First-principles data

hydroxyl-terminated α-Al$_{2}$O$_{3}$(0001) at a bridging OH coverage of 15.3 nm⁻², C atom (in a molecule with no bond to the surface; bonded to 3 H and C) of intact adsorbed butanal, adsorbed at a surface density of 0.73 × 10¹⁴ per cm²; PBEsol ΔSCF on r2SCAN+rVV10 geometries; binding energy E$_{b}$ of the carbon 1s level with respect to the vacuum level of the surface without adsorbates (calibrated to one measured line) 289.77 eV
C [Fd-3m], Mg on C's site next to a vacancy of C, charge +1, spin 3/2, about C2h symmetry, nucleus: C with 4 C at 1.49 to 1.55 Å, 1.49 Å from the atom with the most spin, mean of 2 alike; HSE06 hybrid DFT (remark: a state with opposed spins is lower; the ground state is unsure); ¹³C hyperfine A-tensor eigenvalue closest to zero -4.91 MHz; ¹³C hyperfine tensor eigenvalue with the second-largest absolute value -6.30 MHz; largest-magnitude principal component of the carbon-13 HFC tensor -6.84 MHz; core-polarization correction to the ¹³C Fermi-contact hyperfine coupling 0.55 MHz
amorphous In-Ga-Zn oxide (In:Ga:Zn = 2:1:3), O atom (bonded to 3 In and 1 Zn; 3.76 Å from the defect) (the lower in coupling of 2 such) at interstitial H (charge -1; as a hydroxyl; nearest metals Zn at 2.3 Å, Zn at 2.4 Å, Ga at 2.7 Å, Zn at 2.9 Å and Ga at 3.0 Å); r2SCAN meta-GGA (remark: such values missed their lab check; a learned potential made the glass; it may ionize in a larger cell; metals trap two of the electrons, and in HSE06 such forms are almost never as stable as charge +1); ¹⁷O C_Q 2.36 MHz; quadrupole asymmetry parameter η 0.78
β-Si$_{3}$N$_{4}$, $\mathrm{Si_{N}}$–$\mathrm{Al_{Si}}$ complex, charge +1, spin 1/2, on the N site with 3 Si at a mean 1.73 Å, about C1 symmetry, nucleus: N with 2 Si at 1.70 to 1.71 Å and 1 Al at 1.78 Å, 2.94 Å from the atom with the most spin; PBEsol on HSE06 geometries (remark: this charge is never the stable one); isotropic ¹⁴N hfcc 20.9 MHz; ¹⁴N dipolar HFCC A$_{dip}$ (A∥ = A$_{iso}$ + 2A_dip) 4.16 MHz; local spin population from Voronoi analysis 0.087 electrons
[Au(C$_{2}$H$_{4}$NO$_{2}$)$_{2}$]+ (solvent: water), square planar, singlet, ligand bound by 2 amine N and 2 carboxyl O; ligand, in any protonation state: glycinate; B3LYP-D4/C-PCM with no outer waters; Au–O coordination distance for the bound carboxyl group 1.996 Å; Au–N(amine) bond length 2.053 Å
unbroken Si–Si bond near the interface of SiO$_{2}$ with relaxed Si$_{0.25}$Ge$_{0.75}$(001), 1.3 Å into the Si0.25Ge0.75 from interface 2, at a site bonded to 1 Ge + 2 O + 1 Si; HISS (remark: one site in one model; shallow levels aren't counted); defect charge q stable over the whole Si$_{0.25}$Ge$_{0.75}$ bandgap 0.00 e
AlN(0001) with H$_{2}$O adsorbed on a quarter of the first-layer Al atoms and OH on all the others, C atom (in C8H26HfN4; bonded to 3 H and N; one of 8 alike) of reacted Hf(NMe2)4 (turned into C8H26HfN4 (with H2 from the slab, on O)), adsorbed at a surface density of 1.00 × 10¹⁴ per cm²; PBEsol ΔSCF on r2SCAN+rVV10 geometries (remark: not checked against measurements; the slab has an unscreened polarization field; the surface is metastable, as it has a lower form; other products may be lower); C 1s binding-energy shift relative to gas-phase Hf(NMe2)4 (C bonded to 3 H and N), averaged over 8 atoms of this kind 0.58 eV
hydroxylated monoclinic HfO$_{2}$($\bar{1}$11) with 2.3 terminal OH and 2.3 bridging OH per nm², after 4.6 exchanges per nm² of OH for F, one impact of a neutral 50 eV Ar atom, incident along the surface normal, aim point 0.1 Å from the topmost Hf, trajectory 1.88 Å from F (0.6 Å above the top) and 0.10 Å from Hf (0.4 Å below the top), T = 0 K, depth measured down from the topmost host atom (negative above); r2SCAN molecular dynamics (remark: the pseudopotentials make the closest collision's repulsion too high; one trajectory, not a mean); kinetic energy of the substrate at t = 26.8 fs 23.60 eV; kinetic energy of the substrate at t = 33.7 fs 25.72 eV; kinetic energy of the substrate at t = 40.1 fs 23.33 eV; kinetic energy of the substrate at t = 46.4 fs 21.82 eV; kinetic energy of the substrate at t = 86.7 fs 11.01 eV; kinetic energy of the substrate at t = 422.5 fs 8.33 eV